r²SCAN run on α-quartz SiO₂ (P3₂21) finished: lattice mismatch strain on 4H-SiC(0001) (best symmetry-preserving match) = 8.3 %, minimum coincidence cell area A_min on 4H-SiC(0001) for a misfit of at most 2% = 131 Å², strain ε of the best simple, symmetry-retaining epitaxial fit to 4H-SiC(0001) = 8.3 %, in-plane strain for the closest simple match to a 4H-SiC(0001) substrate = 8.3 %